the D022 Al3Ti(112) / 7 atomic planes of N-terminated rock-salt TiN(111) / D022 Al3Ti(112) junction (stacking sequence from the bottom, 3:10:3 surface-cell match, coherency strain at most 2.9%, relative azimuthal rotation of close-packed rows between neighbours 28° then 28°, untwinned leads of identical orientation) was studied in PBEsol (remark: the same calculation in r2SCAN missed its lab check; an idealized interface; a lower structure may exist), where its work of adhesion (between the TiN and the upper Al3Ti) equals 4.01 J/m².